Calculated properties

At the r²SCAN+D3(BJ) level, Be4B(100) (P4/nmm, No. 129) (5.0-Å-thick slab) shows a D(E) averaged from about 0.2 eV below to about 0.2 eV above E_F of 0.224 states/eV per atom.

At the PBEsol level, a vanadium dopant on a lead site in LiGaPb2O6 (P-31m, No. 162) (1 out of 6) shows an a-axis lattice constant of 5.345 angstrom, a unit cell dimension c of 4.764 angstrom, an average nearest-neighbor distance at the 6-coordinate dopant site of 1.986 angstrom and a per-atom volume change ΔV/V_0 of -0.539 %.

At the mTASK level, Hg2Mg3Se3Te2 (Cm, No. 8) shows a median optical transition energy E_med of 6.746 eV.

According to PBEsol, a neutral selenium vacancy (VSe) (next to 2 Cu) in a sheet of Cu2Sb2Se5 (36-atom supercell, referenced to the pure elements) has a defect formation enthalpy ΔH_f of 0.73 eV.

According to HSE06, ZnWN2(11-20) (P6_3/mmc, No. 194) (5.8-Å-thick slab) has an EA of 3.37 eV.

According to EAM (force field), Pt4Ni3Pd3Cu2 (I4/mmm, No. 139) has an isotropic aggregate V_S of 1.929 km/s and a Debye temperature from elastic constants of 272.8 K.

At the rVV10 level, a neutral selenium-on-molybdenum antisite defect (SeMo) in W2MoSe2Te4 (P-6m2, No. 187) (36-atom supercell) (remark: doubtful) shows a net spin magnetization integrated over the cell of 0.226 μ_B and a maximum local spin moment of 0.095 μ_B.

According to r²SCAN+SOC, Ba3Pb5 (Cmcm, No. 63) has a D(E) averaged from about 0.4 eV below to about 0.4 eV above E_F of 0.483 states/eV per atom.

According to r2SCAN, Ga6P4AsSb (P3m1, No. 156) has an a-axis lattice constant of 3.960 angstrom and a unit cell dimension c of 19.43 angstrom.

At the PBEsol level, Sc5PBi2As2 (Imm2, No. 44) shows a D(E) averaged from about 0.4 eV below to about 0.4 eV above E_F of 0.220 states/eV per atom and an excess enthalpy over a mechanical mixture of Immm Sc5PBi4 and Immm Sc5PAs4 of 49.72 meV per atom.

At the PBEsol level, ErNi2Ge2(100) (I4/mmm, No. 139) (4.0-Å-thick slab) shows an E_vac − E_F of 4.23 eV.

At the PBEsol level, a film, in (100) orientation, of BaAg2GaGe (≈9-Å-thick layer with the outermost Ag substituted by Cu, indices in the ordered crystal's lattice basis) shows a D(E) averaged from about 0.2 eV below to about 0.2 eV above E_F of 0.467 states/eV per atom.